Formula, Method, Remark, Result
one cobalt atom on free-standing graphene with a six-atom hole (one ring) whose 6 rim atoms are replaced by oxygen, RPBE on r2SCAN+rVV10 geometries, not checked against measurements; assumes that the spin changes freely, penetration barrier through the sheet from the landing site 1.08 eV
single Ni atom on freestanding pristine monolayer InSe, r2SCAN+rVV10, not checked against measurements; a trap on the path costs more to leave, penetration barrier through the sheet from the landing site 0.85 eV
"individual Ru atom on free-standing graphene with a pore-6 defect (six atoms of one ring removed), its 6 edge atoms each decorated with a single H", rev-vdW-DF2 on r2SCAN+rVV10 geometries, not checked against measurements; a lower path may be missing; an electronic state is unsure; a trap on the path costs more to leave, penetration barrier through the sheet from the landing site 0.90 eV
single Ir atom on suspended 1H-MoS₂ monolayer with three S-column vacancies surrounding a single ring, rev-vdW-DF2 on r2SCAN+rVV10 geometries, not checked against measurements; may not be converged; leaving the opening costs more, penetration barrier through the sheet from the landing site 0.45 eV; activation energy for penetration of the sheet from its lowest-energy site 0.46 eV
one Sc atom on free-standing pristine graphene, RPBE on r2SCAN+rVV10 geometries, not checked against measurements; assumes that the spin changes freely, penetration barrier through the sheet from the landing site 6.65 eV
isolated In atom on free-standing monolayer 1H-MoS₂ with one Re-for-Mo substitution, rev-vdW-DF2 on r2SCAN+rVV10 geometries, not checked against measurements, penetration barrier through the sheet from the landing site 5.97 eV
"single Zn atom on S-deficient freestanding monolayer 1T-HfS₂, one S atom removed from the top surface", rev-vdW-DF2 on r2SCAN+rVV10 geometries, not checked against measurements, "Eb(top→bottom) through the sheet, referenced to the landing site 2.07 eV; bottom-to-top penetration barrier (Eb) from the as-landed adsorbed state 1.27 eV"
"one indium atom on a suspended hexagonal BN single layer with a four-atom nanopore centred on a missing B site, its three neighbours also missing", r2SCAN+rVV10, not checked against measurements, penetration barrier through the sheet from the landing site 2.70 eV
one K atom on free-standing monolayer 1T-HfSe2 with one Se vacancy in the upper face, r2SCAN+rVV10, not checked against measurements; may not be converged, "Eb(top→bottom) through the sheet, referenced to the landing site 5.08 eV; bottom-to-top penetration barrier (Eb) from the as-landed adsorbed state 5.05 eV"
one Mo atom on free-standing monolayer 1T-PtS2 with one S vacancy in the upper face, rev-vdW-DF2 on r2SCAN+rVV10 geometries, "not checked against measurements; a trap on the path costs more to leave; from below, a trap on the path costs more to leave; assumes that the spin changes freely; leaving the opening costs more", "Eb(top→bottom) through the sheet, referenced to the landing site 1.23 eV; bottom-to-top penetration barrier (Eb) from the as-landed adsorbed state 0.72 eV"
"one Pd atom on free-standing pristine monolayer 1H-MoS2, at 4% biaxial tension", rev-vdW-DF2 on r2SCAN+rVV10 geometries, not checked against measurements; assumes that the spin changes freely, penetration barrier through the sheet from the landing site 3.20 eV
"individual Mo atom on free-standing graphene with a pore-6 defect (six atoms of one ring removed), its 6 edge atoms each decorated with a single F", RPBE on r2SCAN+rVV10 geometries, "not checked against measurements; a trap on the path costs more to leave; the highest hop lies on one face, not in the crossing", penetration barrier through the sheet from the landing site 0.91 eV
"isolated Fe atom on defective free-standing ML InSe (one V_Se, upper face)", rev-vdW-DF2 on r2SCAN+rVV10 geometries, not checked against measurements; leaving the opening costs more, "Eb(top→bottom) through the sheet, referenced to the landing site 0.88 eV; bottom-to-top penetration barrier (Eb) from the as-landed adsorbed state 0.49 eV; activation energy for penetration of the sheet from its lowest-energy site 1.96 eV"
single Au atom on free-standing monolayer 1H-WS₂ with a single W vacancy, HSE06+rVV10 on r2SCAN+rVV10 geometries, not checked against measurements; may not be converged; leaving the opening costs more, penetration barrier through the sheet from the landing site 0.17 eV
lone manganese atom on a free-standing one-layer 1H-MoSe₂ membrane with one missing Se atom in the top face, HSE06+rVV10 on r2SCAN+rVV10 geometries, not checked against measurements; assumes that the spin changes freely, "Eb(top→bottom) through the sheet, referenced to the landing site 3.93 eV; bottom-to-top penetration barrier (Eb) from the as-landed adsorbed state 1.95 eV"
single-atom Cs on a suspended graphene sheet with a 4O-substituted divacancy rim, rev-vdW-DF2 on r2SCAN+rVV10 geometries, not checked against measurements, penetration barrier through the sheet from the landing site 5.79 eV
"individual Ni atom on free-standing graphene with a pore-6 defect (six atoms of one ring removed), its 6 edge atoms each decorated with a single H", r2SCAN+rVV10, not checked against measurements, penetration barrier through the sheet from the landing site 0.87 eV
lone Li atom on a substrate-free pristine 1H-MoSe₂ single layer, rev-vdW-DF2 on r2SCAN+rVV10 geometries, not checked against measurements, penetration barrier through the sheet from the landing site 2.84 eV
one Sr atom on freestanding single-layer h-BN with an isolated B monovacancy, RPBE on r2SCAN+rVV10 geometries, not checked against measurements; leaving the opening costs more, penetration barrier through the sheet from the landing site 4.43 eV
"isolated Ta atom on defective free-standing ML GaSe (one V_Se, upper face)", RPBE on r2SCAN+rVV10 geometries, "not checked against measurements; the atom pulls one of the sheet's from its place; a trap on the path costs more to leave; from below, a trap on the path costs more to leave; leaving the opening costs more", "Eb(top→bottom) through the sheet, referenced to the landing site 0.21 eV; bottom-to-top penetration barrier (Eb) from the as-landed adsorbed state 0.34 eV"
"one Bi atom on free-standing monolayer 1H-WS2 with two S vacancies, one in each face and as close as they can be", RPBE on r2SCAN+rVV10 geometries, not checked against measurements, penetration barrier through the sheet from the landing site 5.98 eV
Cu adatom on a free-standing 1H-WSe₂ monolayer with a nearest-neighbour Se divacancy in the top layer, rev-vdW-DF2 on r2SCAN+rVV10 geometries, not checked against measurements, "Eb(top→bottom) through the sheet, referenced to the landing site 3.01 eV; bottom-to-top penetration barrier (Eb) from the as-landed adsorbed state 1.34 eV"
one Li atom on free-standing monolayer 1H-WSe2 with a vacancy of one W and three of its Se neighbours (cut from the upper face), r2SCAN+rVV10, not checked against measurements; leaving the opening costs more, "Eb(top→bottom) through the sheet, referenced to the landing site 0.25 eV; bottom-to-top penetration barrier (Eb) from the as-landed adsorbed state 0.16 eV"
one sodium adatom on unsupported graphene with a 555–777 reconstructed divacancy, RPBE on r2SCAN+rVV10 geometries, not checked against measurements, penetration barrier through the sheet from the landing site 9.54 eV
single Al atom on free-standing monolayer 1H-MoS₂ with a single Mo vacancy, r2SCAN+rVV10, "not checked against measurements; the atom falls into the opening, which then holds it; leaving the opening costs more", penetration barrier through the sheet from the landing site 0.00 eV
"Rh single atom on pristine 1T-phase ZrS₂ monolayer, free-standing", HSE06+rVV10 on r2SCAN+rVV10 geometries, not checked against measurements; may not be converged, penetration barrier through the sheet from the landing site 2.56 eV
"one S atom on freestanding O-doped porous graphene (one C₆ ring removed, O substituting for the 6 rim atoms)", rev-vdW-DF2 on r2SCAN+rVV10 geometries, "r2SCAN+rVV10 missed the one such barrier measured; assumes that the spin changes freely; partly strain, at r2SCAN+rVV10's lattice constant", penetration barrier through the sheet from the landing site 1.96 eV
single K atom on freestanding monolayer 1H-MoTe₂ with an O_Te substitutional defect in the upper face, RPBE on r2SCAN+rVV10 geometries, not checked against measurements, "Eb(top→bottom) through the sheet, referenced to the landing site 5.12 eV; bottom-to-top penetration barrier (Eb) from the as-landed adsorbed state 4.60 eV"
"one Li atom on free-standing monolayer 1H-TaS2 with two S vacancies, one in each face and as close as they can be", r2SCAN+rVV10 on rev-vdW-DF2 geometries, "not checked against measurements; assumes that the spin changes freely; noisy, as this method makes the sheet falsely magnetic", penetration barrier through the sheet from the landing site 2.95 eV
"Na single atom on free-standing 1L h-BN with a four-atom vacancy cluster (one N plus three neighbours) terminated by 6 H, one per rim atom", RPBE on r2SCAN+rVV10 geometries, not checked against measurements, penetration barrier through the sheet from the landing site 1.26 eV
one Ni atom on free-standing monolayer 1H-MoTe2 with O in place of one Te of the upper face, RPBE on r2SCAN+rVV10 geometries, not checked against measurements, "Eb(top→bottom) through the sheet, referenced to the landing site 0.51 eV; bottom-to-top penetration barrier (Eb) from the as-landed adsorbed state 0.78 eV"
Re single atom on divacancy-defective freestanding h-BN monolayer, HSE06+rVV10 on r2SCAN+rVV10 geometries, not checked against measurements; assumes that the spin changes freely; leaving the opening costs more, penetration barrier through the sheet from the landing site 0.75 eV